LaF3(0001) surface, ligand transfer F* + AlCl(CH3)2 → CH3* + AlFCl(CH3), which hands CH3 to a top La atom (originally bonded to 9 F), 1.33 nm² cell
functional: r2SCAN+rVV10
carbon-lanthanum distance in the transition-state geometry, for the bond that forms: 2.60 Å
aluminum-fluorine distance in the transition-state geometry, for the bond that forms: 1.75 Å
r(Al-C) at the TS, bond broken: 2.84 Å
r‡(F-La), shorter of two cleaved bonds: 2.41 Å
F-La distance at the transition state, a bond that the reaction breaks, longer of two: 2.58 Å
lower bound on the imaginary-mode wavenumber of the transition state: 155 cm-1